{"formula": "HO2⁻-mediated Ge–Ge bond oxidation of the Ge model cluster Ge(GeH3)3–GeH3 in water", "case": "multistep oxidation in 1 M etchant with 3 extra explicit solvent waters", "xc": "ωB97M-V/SMD//B3LYP-D4", "remark": "this method missed its lab check; the change with temperature is unreliable; ωB97M-V's barriers for Ge and SiGe are far above those from measured etch rates", "activation free energy at 80 °C (largest rise from the reactants or any earlier minimum) [kJ mol⁻¹]": 121.5, "log10 of the per-bond transition state theory rate in s⁻¹ at 80 °C in 1 M etchant": -5.1}
{"formula": "a-InGaZnO (In:Ga:Zn = 1:1:2)", "case": "O atom (neighbours Ga at 1.87 Å (which has 3 O), Zn at 1.90 Å (3 O), In at 2.11 Å (5 O); 2.89 Å from the defect) at an O vacancy (charge +1; the missing O was bonded to 2 In, 1 Ga and 1 Zn; nearest metals Ga at 1.9 Å, In at 2.1 Å, Zn at 2.5 Å, In at 2.7 Å and Ga at 3.0 Å)", "xc": "LAK on r2SCAN geometries", "remark": "not checked against measurements; a learned potential made the glass; this form is never the stable one in HSE06", "¹⁷O a_iso [MHz]": -52.6, "smallest-magnitude ¹⁷O A-tensor principal component [MHz]": -44.9, "intermediate-magnitude ¹⁷O A-tensor principal component [MHz]": -44.9, "principal ¹⁷O hyperfine coupling constant of largest magnitude [MHz]": -68.1}
{"formula": "HfO2", "sg": "Pca21", "case": "B on O's site, on the 4a site with 3 Hf + 1 O neighbours at a mean 2.21 Å", "xc": "DD-RSH-CAM", "most positive stable charge [e]": 5, "minimum stable charge state [e]": -3}
{"formula": "2H-WS2 (P63/mmc) with a substitutional N_S density of 5.7×10²⁰ cm⁻³ (1.56% of the S sublattice)", "case": "bulk layered compound, periodic impurities in the neutral charge state, lattice vectors from r2SCAN+rVV10 before doping, SOC off", "xc": "TASK on r2SCAN+rVV10 geometries", "remark": "not checked against measurements", "doping-induced shift of the lowest sublevel of the split valence band edge [eV]": -0.700, "spectral weight of the lowest VBM-derived level [%]": 12, "valence band edge shift due to doping (second split component from the bottom) [eV]": 0.148, "spectral weight of the second-lowest VBM-derived level [%]": 86}
{"formula": "(111)-oriented Si with 100% of its top-layer atoms carrying one CH3 apiece", "case": "etch step (*Si)3Si(CH3) + H2O(g) → (*Si)2Si(CH3)(OH) + *SiH (H2O breaking the Si-Si back bond), in-plane cell area of 1.15 nm²", "xc": "transition-state theory on HSE06-D3(BJ)//r2SCAN+rVV10 with a ωB97M-V cluster correction", "remark": "r2SCAN+rVV10 missed its lab check on barriers", "log10 of the reaction rate per free site in s⁻¹ from the gas phase at 1 Torr and 25 °C": -44.2, "log10 of the reaction rate per free site in s⁻¹ from the gas phase at 1 Torr and 250 °C": -24.5, "log10 of the reaction rate per free site in s⁻¹ from the gas phase at 1 Torr and 600 °C": -13.8}
{"formula": "Ru", "sg": "P63/mmc", "case": "step along [0001] on the (10-10) surface, unreconstructed, terrace ending in a close pair of planes, one layer high, from the vicinal (3-1-20) surface with terraces 6.7 Å wide, second lowest-energy edge termination in PBEsol, whose least coordinated atom is Ru with 5 neighbours, for the Ru atom with 11 neighbours within 3.15 Å", "xc": "DFT (PBEsol)", "outward relaxation perpendicular to the vicinal surface relative to the bulk-terminated position [angstrom]": 0.01, "mean bond strain with respect to the bulk crystal [%]": 0.1, "centre of the occupied d band (εd − EF) [eV]": -3.10}
{"formula": "a-InGaZnO4", "case": "O atom (bonded to 1 In, 2 Ga and 1 Zn; to 1 In and 2 Ga without the defect; 3.59 Å from the defect) at interstitial H (charge -1; as a hydroxyl; nearest metals Zn at 2.5 Å, Ga at 2.6 Å, Ga at 2.6 Å, Zn at 2.7 Å and In at 3.0 Å)", "xc": "DFT (r2SCAN)", "remark": "such values missed their lab check; a learned potential made the glass; it may ionize in a larger cell; metals trap two of the electrons, and in HSE06 such forms are almost never as stable as charge +1; includes a lasting rearrangement of the glass", "¹⁷O NMR quadrupolar coupling parameter C_Q [MHz]": -4.10, "quadrupolar asymmetry": 0.07}
{"formula": "Ir(cyclo-CCHCHCHCH)(CO)2* → Ir(CO)2* + cyclo-CCHCHCHCH* on Ir(111)", "xc": "harmonic transition-state theory on RPBE//rev-vdW-DF2", "log10 of the rate constant of the forward reaction in s⁻¹ at 200 °C": 7.0, "log10 of the rate constant of the forward reaction in s⁻¹ at 300 °C": 8.2, "log10 of the rate constant of the forward reaction in s⁻¹ at 400 °C": 9.0, "log10 of the reverse rate constant in s⁻¹ at 300 °C, per site at unit coverages": 12.1}
{"formula": "bare Mo(110) versus amorphous Si3N4 with 4.3 NH2 and 4.3 NH per nm²", "case": "initial uptake of MoCl5 after the inhibitor ethanol (100 Pa; a layer with a one-molecule gap in each cell wherever it stays), precursor at 10 Pa", "xc": "transition-state theory on rev-vdW-DF2//r2SCAN+rVV10 (no better than guessing on published processes)", "remark": "this method missed its lab check on sticking probabilities; first steps on ideal surfaces, not a film's selectivity; one patch of a glass that a learned potential made; the limits are for a further step that takes 1 s or no time; the slab has a lower form; this approach missed its lab check on selectivity; uptake on Mo(110) is rough; uptake on Si3N4 is rough", "lower limit of log10 of the uptake-rate ratio Mo(110)/Si3N4 at 550 °C": 0.4, "upper bound on log10 of the uptake-rate ratio, Mo(110) to Si3N4, at 550 °C": 1.4}
{"formula": "aqueous-phase [SiF2(OH)2(H2O)]", "case": "trigonal bipyramidal, S = 0", "xc": "B3LYP-D4/C-PCM with 12 explicit outer waters", "average Si–F bond length [angstrom]": 1.671, "average Si–OH bond length [angstrom]": 1.652, "mean Si–O(water) bond distance [angstrom]": 1.851, "no. of H-bonds donated to outer H₂O": 4, "total number of HBs accepted from the outer solvating waters": 4}
{"formula": "gaseous TiCl(NMe2)2⁺", "case": "singlet, cation of: chlorobis(dimethylamido)titanium", "xc": "ωB97X-D3(BJ)", "Hirshfeld charge of the titanium atom [e]": 0.74, "Hirshfeld charge of the chlorine atom [e]": -0.11, "least positive Hirshfeld partial charge on a dimethylamido (NMe2) ligand [e]": 0.17, "highest charge on one dimethylamino ligand from Hirshfeld population analysis [e]": 0.20}
{"formula": "short-circuited VN(111)/Hf0.5Zr0.5O2(111)/VN(111) capacitor with a ferroelectric Pca2_1 film and V-terminated electrodes", "case": "cation-ordered monodomain film of 6 cation layers, rocksalt VN electrodes strained to the film lattice, sharp interfaces, P relative to cubic fluorite", "xc": "HSE06 band edges on the r2SCAN+rVV10 line-up", "remark": "this method missed its lab check; the electrode is strained by up to 6.9%; an electrode reconstructed", "electron Schottky barrier height with polarization pointing away from the interface [eV]": 1.49, "n-type Schottky barrier with polarisation pointing towards the interface [eV]": 1.39, "hole barrier Φh at the interface with negative bound polarization charge [eV]": 4.28, "hole barrier height for polarization directed toward the interface [eV]": 4.38}